hexagonal BAs (boron arsenide) [P6_3/mmc], sheet, 2-layer-thick film by r2SCAN+rVV10 => cleavage energy E_cl 0.33 J m⁻²
trigonal Ga2TeSe [P-3m1], sheet, 3-layer-thick film by revPBE+D3(BJ) => cleavage energy E_cl 0.49 J m⁻²
Cu2WP2Cl2 [Fmm2], sheet, 4 layers by SevenNet-0+D3(BJ) (machine-learned potential) => cleavage energy E_cl 0.46 J m⁻²
rhombohedral InSbSeTe2 [R3m], sheet, 1 layer thick by MACE-MPA-0+D3(BJ) (machine-learned potential) => cleavage energy E_cl 0.48 J m⁻²
PtS2 [P-3m1], sheet, 2 layers by MACE-MPA-0+D3(BJ) (machine-learned potential) => cleavage energy E_cl 0.62 J m⁻²
MnPSe3 [C2/m], sheet, 2 layers by rVV10 (remark: not the ground state) => cleavage energy E_cl 0.35 J m⁻²
monoclinic Sn2PtS3Se3 [Cm], sheet, 1 layer thick by r2SCAN+rVV10 => cleavage energy E_cl 0.29 J m⁻²
rhombohedral InSe (indium monoselenide) [R3m], sheet, 2-layer-thick film by optB88-vdW => cleavage energy E_cl 0.29 J m⁻²
orthorhombic AlOCl (aluminum oxychloride) [Pmmn], sheet, 1 layer thick by LDA => cleavage energy E_cl 0.15 J m⁻²
BiSbS3 [P21/m], sheet, 3 layers by r2SCAN+D3(BJ)-ATM => cleavage energy E_cl 0.22 J m⁻²
orthorhombic W2Se3Te [Pmc2_1], sheet, 1 layer thick by PBE+D3(BJ) => cleavage energy E_cl 0.59 J m⁻²
trigonal PbHgTe2 [P3m1], sheet, 1 layer thick by PET-MAD-S 1.6+D3(BJ) (machine-learned potential) => cleavage energy E_cl 0.27 J m⁻²
trigonal VSeTe [P-3m1], sheet, 1 layer thick by PBE+D3(BJ) => cleavage energy E_cl 0.58 J m⁻²
ZnIn2S4 [P63mc], sheet, 2 layers by r2SCAN+D3(BJ)-ATM => cleavage energy E_cl 0.60 J m⁻²
monoclinic SbBr3 (antimony tribromide) [C2/m], sheet, 1 layer thick by PET-OMat-S+D3(BJ) (machine-learned potential) => cleavage energy E_cl 0.17 J m⁻²
rhombohedral BiSbTe3 [R3m], sheet, 2-layer-thick film by LDA => cleavage energy E_cl 0.37 J m⁻²